Calculated properties

r²SCAN run on amorphous In-Ga-Zn oxide (In:Ga:Zn = 2:1:3), In atom (bonded to 6 O; 3.88 Å from the defect) at an O vacancy with two H 3.6 and 3.9 Å away (charge +2; as one H on metal and a hydroxyl; the missing O was bonded to 1 In and 3 Zn; the metals nearest to the vacant site are Zn at 1.7 Å, Zn at 2.2 Å, Zn at 2.2 Å, In at 2.5 Å and Zn at 3.0 Å) (remark: not checked against measurements; a learned potential made the glass; without the cell's charged background, about 0.2 eV higher per unit of positive charge; with the core hole its sign may differ) finished: initial-state In 1s core-level binding energy shift relative to the In average in the defect-free film = 0.18 eV, change in the atom's initial-state In 1s binding energy on introducing the defect = -0.25 eV
rev-vdW-DF2 run on MoOCl4(ads) → MoCl4(ads) + O(ads) on Mo3Si(110) (Si termination, I precoverage 5.2 nm⁻²), lateral cell area: 1.35 nm² (remark: this method missed its lab check on clean surfaces' barriers; the layer rearranges into a higher form than its reference, and a lower one may exist; it binds differently on the clean surface) finished: ΔETS relative to the clean surface (gas-phase reference for both) = 2.00 eV
r²SCAN run on ordered Hf0.5Zr0.5O2 in Pc, pair made of substitutional Si on the Hf site and substitutional F on the O site, polar orthorhombic phase, Hf and Zr in alternate (001) planes, charge -1, at a 4-fold site of O, C1 symmetry, atom: the defect's Si, with 3 O as neighbours finished: largest eigenvalue of the on-site force-constant matrix (all other atoms held fixed) = 21.4 eV/Å², middle eigenvalue of the on-site force-constant matrix with all other atoms held fixed = 16.6 eV/Å², minimum principal value of the onsite force-constant tensor Φii (all other atoms clamped) = 13.2 eV/Å²
HSE06 on r2SCAN+rVV10 geometries run on bilayer of WSiGeN4 (N-Si-N-W-N-Ge-N from the bottom) in AbBcBbA BaAcAaB stacking, site order: bottom to top, uppercase = anion (remark: not checked against measurements) finished: calculated E_gap = 1.63 eV
r2SCAN on HSE06 geometries run on α-Al2O3 in R-3c, Os on Al's site, charge 0, spin 1/2, about C3 symmetry, nucleus: Al with 6 O at 1.85 to 1.99 Å, 3.55 Å from the atom with the most spin, mean of 3 alike (remark: the isotropic part lacks core polarization) finished: ²⁷Al isotropic hyperfine coupling constant = 4.01 MHz, ²⁷Al anisotropic hyperfine constant b (A∥ = a + 2b) = 0.74 MHz
HSE06 on r2SCAN geometries run on amorphous ternary oxide containing gallium and zinc in a mole ratio of 2 to 1, Ga atom (neighbours O at 1.81, 1.89, 2.10 and 2.14 Å; H at 1.60 Å; nearest metal Ga at 2.96 Å; 1.6 Å from the defect) at interstitial H (charge -1; as H on metal; nearest metals Ga at 1.6 Å, Zn at 1.8 Å, Ga at 2.9 Å, Ga at 3.2 Å and Zn at 3.2 Å) (remark: such values missed their lab check; a learned potential made the glass; usually not the lowest form at this charge) finished: ⁷¹Ga quadrupolar coupling constant C_Q = -32.7 MHz, η (EFG) = 0.52
RPBE//rev-vdW-DF2 run on the reaction BH3* + I* → BH2* + HI* on Mo(321) precovered with 6.3 I per nm², 1.11 nm² cell (remark: an adsorbed state may be short-lived; the barrier may be too high, as the path starts above the reactants' lowest state; the layer rearranges into a higher form than its reference, and a lower one may exist) finished: Ea of the reverse step, with the products adsorbed apart as the reference = 0.90 eV
HISS run on Cl on O's site in amorphous In-Ga oxide (In:Ga = 1:5) (remark: a learned potential made the glass; not checked against measurements; a lower hop is often missed; one hop doesn't show how mobile it is; the sites that gave a value needn't be typical) finished: standard deviation across sites of the lowest single-hop activation energy of Cl, charge +1 = 0.74 eV
binary-encounter-Bethe (BEB) theory on G0W0 levels//ωB97X-D3(BJ) run on gaseous GeCl3I, name: trichloroiodogermane (remark: not checked against measurements) finished: electron-impact ionisation rate coefficient for Maxwellian electrons at kT = 2 eV = 4.2e-16 m³/s, electron-impact ionisation rate coefficient for Maxwellian electrons at kT = 3 eV = 3.8e-15 m³/s, electron-impact ionisation rate coefficient for Maxwellian electrons at kT = 5 eV = 2.6e-14 m³/s, electron-impact ionisation rate coefficient for Maxwellian electrons at kT = 10 eV = 1.4e-13 m³/s
DD-r2SCAN run on m-HfO2, pair made of substitutional Sn on the Hf site and substitutional C on the O site, O site with 4 Hf ligands, mean bond length 2.20 Å, net spin moment 2 μB when the charge is 0 and 1 μB when it is -1, metastable geometry at charge 0 (remark: one charge is never the lowest (negative U); such barriers missed their lab check, and real ones can be far lower) finished: nonradiative electron capture barrier in the Marcus approximation, charge state 0 before capture = 1.42 eV
r²SCAN run on polar orthorhombic (Pca21) HfO2 with La on 3.12% of the cation sites and P on 3.12% of the cation sites, stress-free, one quasi-random Hf30LaPO64 cell, lowest unconstrained path found for polarization reversal in 32 formula units (remark: not checked against measurements) finished: ferroelectric switching barrier = 29.1 meV per formula unit
HSE06 on r2SCAN geometries run on amorphous In2O3, In atom (bonded to 4 O; to 5 O without the defect; 3.07 Å from the defect) at interstitial H (charge -1; as a hydroxyl; nearest metals In at 2.5 Å, In at 2.7 Å, In at 2.9 Å, In at 2.9 Å and In at 3.1 Å) (remark: such values missed their lab check, which had only other elements; a learned potential made the glass; the structure isn't a minimum in HSE06; it may ionize in a larger cell; metals trap two of the electrons, and in HSE06 such forms are almost never as stable as charge +1) finished: indium-115 quadrupolar coupling C_Q = -258 MHz
r2SCAN ΔSCF on r2SCAN+rVV10 geometries run on clean monoclinic ZrO2(-111) slab, I atom (bonded to Si, and to Zr of the surface) of intact adsorbed SiH2I2, coverage = 0.75/nm2 (remark: its lab check passed, but had no case like this; partly dissociated, with a bond stretched by over 18%; at best metastable, as a reacted form is lower) finished: I 3d5/2 binding energy (referenced to the vacuum level of the adsorbate-free surface, calibrated to one measured line) = 625.04 eV
HSE06 run on Si, pair made of Mn at an interstitial site and a substitutional Au atom, charge +1, spin 3/2, about C3v symmetry, nucleus: Au with 4 Si at 2.34 to 2.50 Å and 1 Mn at 2.57 Å, part of the defect, 2.57 Å from the atom with the most spin (remark: transition-metal guests' couplings missed their lab check; may be spin-contaminated; sensitive to the k-mesh; the orbital term is left out, and may be large) finished: smallest-magnitude principal value of the ¹⁹⁷Au hyperfine tensor = 17.7 MHz, principal component of the ¹⁹⁷Au HFC tensor with the middle absolute value = 17.7 MHz, largest-magnitude principal value of the ¹⁹⁷Au hyperfine tensor = 28.0 MHz, ¹⁹⁷Au isotropic hyperfine coupling from core spin polarization = 3.15 MHz
HSE06 on r2SCAN geometries run on a-InGaZnO (In:Ga:Zn = 2:1:1), Ga atom (bonded to 5 O; 2.72 Å from the defect) at an O vacancy with one H 2.1 Å away (charge -1; as H on metal; the missing O was bonded to 2 Ga and 1 Zn; the metals nearest to the vacant site are Ga at 1.6 Å, Zn at 1.9 Å, Ga at 1.9 Å, Ga at 2.7 Å and Zn at 3.4 Å) (remark: such values missed their lab check; a learned potential made the glass; it may ionize in a larger cell; metals trap two of the electrons, and in HSE06 such forms are almost never as stable as charge +1) finished: ⁷¹Ga quadrupolar coupling constant C_Q = 9.5 MHz
r²SCAN run on amorphous ternary oxide containing indium and zinc in a mole ratio of 2 to 1, O atom (bonded to 3 In and 1 Zn; 3.70 Å from the defect) at interstitial H (charge +1; as a hydroxyl; nearest metals Zn at 2.4 Å, Zn at 2.5 Å, Zn at 2.5 Å, In at 2.8 Å and Zn at 2.9 Å) (remark: such values missed their lab check; a learned potential made the glass; the sign means little, as η is near 1) finished: ¹⁷O quadrupole coupling constant (C_Q) = 3.03 MHz, η (EFG) = 1
HSE06 on r2SCAN geometries run on amorphous ternary oxide containing indium and gallium in a mole ratio of 3 to 1, O atom (bonded to 3 In at 2.02 to 2.10 Å), quenched sample no. 6, free of defects (remark: such values missed their lab check; a learned potential made the glass) finished: ¹⁷O quadrupole coupling constant (C_Q) = 6.92 MHz
r2SCAN+rVV10 run on α-cristobalite SiO2(101) slab bearing 4.9 single silanols (≡Si-OH) per square nanometer of surface, band of the Si-O stretch of OH bonded to Hf and Si (one mode per cell) at the reacting site after the step O-HfCl3* + glycol → O-HfCl2(OCH2CH2OH)* + HCl (earlier: HfCl4 binds at O-H and loses Cl as HCl), A_cell = 1.6 nm² (remark: not checked against measurements; the product may have lower forms) finished: infrared intensity I⊥ (per cell, field perpendicular to the surface plane) = 30 km/mol
rev-vdW-DF2 run on interstitial Zr inside the layer in free-standing monolayer ZrNCl (β) (remark: such values missed their lab check) finished: (+1/+2) CTL above the VBM = 0.94 eV, (+1/+2) CTL below the CBM = 0.97 eV, (+2/+1) charge transition level relative to the vacuum level = -5.94 eV
r2SCAN+rVV10 run on formerly bare NbN(100) after exchanging 10.3 N per nm² for F at 3 F per N, A = 0.78 nm² per surface cell (remark: a rebuilt layer, which a real surface needn't reach; from a provisional projection; the slab may be too thin) finished: initial mean ICOHP of the Nb–N back bonds that survive modification, for surface Nb that ends up lifted and bonded to 3 added F = -2.81 eV, bond-averaged ICOHP after modification between a lifted surface Nb bound to 3 added F and the N neighbours to which it is still back-bonded = -4.51 eV
PW6B95-D3(BJ)//ωB97X-D3(BJ) run on intermediate of the gas-phase ligand exchange Pt(acac)2 + BCl3 → Pt(acac)Cl + BCl2OC(CH3)(CHC(CH3)(O)), singlet, with both the old and the new bonds; acac: acetylacetonate (remark: not checked against measurements) finished: enthalpy relative to the separated reactants at 298 K = -27.7 kJ mol⁻¹
PBEsol ΔSCF on r2SCAN+rVV10 geometries run on β-Si3N4(0001) with 6.0 OH and 6.0 NH per nm², F atom (bonded to B) of intact adsorbed BF3, coverage 0.67 per nm² (remark: its lab check passed, but had no case like this; the surface is metastable, as it has a lower form; a bond of the surface opens) finished: F 1s binding energy (referenced to the vacuum level of the adsorbate-free surface, calibrated to one measured line) = 690.78 eV
PBEsol on r2SCAN geometries run on Ta4N3 in I4/mmm, interstitial Zn, vacancy-ordered rock-salt structure (remark: not checked against measurements) finished: solution energy of Zn relative to bulk Zn = 4.14 eV
rev-vdW-DF2 run on bare Au(111), ordered monolayer of the carboxylic acid C8H8O2 (R-COOH → RCOO* + ½ H2, R = benzyl), 4.58 molecules per nm², 2 per cell (remark: without the herringbone reconstruction) finished: avg. no. of bonds to substrate = 2 per molecule, average O–Au bond length (molecule–surface) = 2.25 Å